DFT results

tetragonal LaAgTiO4 (space group No. 129), (101)-oriented surface, top layer O, then La, from the bulk band edges; HSE06; VBM depth below vacuum: 6.32 eV
Ca2ZrTiGe2O10 (space group P-1), (110) surface, ending in O over O, O, O and Ca2ZrTiGe2O2; r2SCAN; outward relaxation of surface O atoms relative to the slab center: -0.19 Å
rhombohedral HgCdSeS (space group No. 160); r²SCAN+rVV10; ΔHf: -0.48 eV/atom
zincblende zinc monosulfide, In diffusing interstitially, +3 charge state; RPA+ on HSE06's orbitals (remark: In r2SCAN a form with the displaced host atom further from the guest, or the host further rearranged, lies up to 0.3 eV below the lowest compact form; this method missed its lab check); migration energy Em for 3D transport: 1.60 eV